Formula, Space group, System, Method, Remark, Electron affinity [eV]
CsSO3F, "P21/c, #14", "(0 1 0) slab, top layer a half layer of O, then S, Cs, OF, OF, Cs, S and 4 O, from the bulk band edges", r²SCAN, -, 1.33
beta-NaFeO2-type ZnGeN2, -, "(0 1 0) slab, top layer N, then ZnGe, from the bulk band edges", HSE06, -, 3.55
Fe2K4O5, "P21/c, #14", "(0 1 0) slab, top layer O, then O and KFe, from the bulk band edges", HSE06, -, 0.32
K3DyAs2S8, C2/c, "(11-1) surface, ending in half a plane of K over K and S, from the bulk band edges", HSE06, 4f levels left out, 2.10